Within MACE-MPA-0 (machine-learned potential), Cd5Ag [P4/mmm] is found to have a ΔE$_f$ of -0.01 eV/atom.

SnCs$_2$S$_2$O$_8$ [R$\bar{3}$m, no. 166] was studied in LDA, where its ΔE$_f$ equals -2.01 eV/atom.

HgMg$_3$S$_2$Te$_2$ [P3m1, no. 156] was studied in LAK (remark: doubtful: it includes the strain energy of another functional's geometry), where its ΔE$_f$ equals -0.95 eV/atom.

Tl$_3$Bi$_3$Se$_2$STe$_3$ [Cm, no. 8] was studied in r2SCAN, where its ΔE$_f$ equals -0.41 eV/atom.

Within HSE06, TaScMg [I4mm, no. 107] is found to have a ΔE$_f$ of 0.09 eV/atom.

Within PBEsol, ZnPt$_2$Rh [P4/mmm, no. 123] is found to have a ΔE$_f$ of -0.26 eV/atom.

CdNi$_2$Ba [R$\bar{3}$m, no. 166] was studied in r2SCAN, where its ΔE$_f$ equals -0.03 eV/atom.

Ag$_2$LaSrSi$_2$ [P$\bar{3}$m1, no. 164] was studied in HSE06, where its ΔE$_f$ equals -0.47 eV/atom.

Zn3PdAg [C2/c] was studied in r2SCAN+rVV10, where its ΔE$_f$ equals -0.24 eV/atom.

Within r2SCAN, PbMn$_4$Ba$_2$Ge$_3$ [Amm2, no. 38] (remark: doubtful: it relaxed to a cell whose proportions differ from the given one's by over 8%) is found to have a ΔE$_f$ of -0.41 eV/atom.

Within PBEsol+D3(BJ), AgHg2InSe3S [Cm] (remark: doubtful: it includes the strain energy of another functional's geometry) is found to have a ΔE$_f$ of -0.20 eV/atom.

K4Au4Se2TeS [Imm2] was studied in r2SCAN, where its ΔE$_f$ equals -0.83 eV/atom.

Hg$_2$Cd$_2$SSe$_2$Te [Amm2, no. 38] was studied in WC (remark: doubtful: it includes the strain energy of another functional's geometry), where its ΔE$_f$ equals -0.34 eV/atom.

Within optB88-vdW, GaSrSi [Pmmm, no. 47] is found to have a ΔE$_f$ of -0.49 eV/atom.

Within r2SCAN+D3(BJ), AgCu$_7$S$_4$ [Cm, no. 8] is found to have a ΔE$_f$ of -0.12 eV/atom.

Within MACE-MPA-0 (machine-learned potential), SnCoMnTi [F$\bar{4}$3m, no. 216] is found to have a ΔE$_f$ of -0.25 eV/atom.

ZnPbMgSe$_3$ [P3m1, no. 156] was studied in BLYP, where its ΔE$_f$ equals -0.90 eV/atom.

Within HSE06, Al$_8$CoZr$_2$ [P4/mmm, no. 123] (remark: doubtful: it includes the strain energy of another functional's geometry) is found to have a ΔE$_f$ of -0.50 eV/atom.

Within BLYP, PbCdTl$_2$Br$_6$ [R3, no. 146] is found to have a ΔE$_f$ of -1.08 eV/atom.

GaSnCsCl$_6$ [P312, no. 149] was studied in MS-B86bl, where its ΔE$_f$ equals -1.20 eV/atom.

IrRu$_5$ [P$\bar{6}$2m, no. 189] was studied in r2SCAN, where its ΔE$_f$ equals -0.04 eV/atom.

Within rSCAN, BaCu2SiS4 [I-42m] (remark: doubtful: it includes the strain energy of another functional's geometry) is found to have a ΔE$_f$ of -1.04 eV/atom.

NbTiAs [P4/nmm, no. 129] was studied in PET-OMAD-S (machine-learned potential), where its ΔE$_f$ equals -0.69 eV/atom.

Pd2CuAl [Cmmm] was studied in r2SCAN, where its ΔE$_f$ equals -0.60 eV/atom.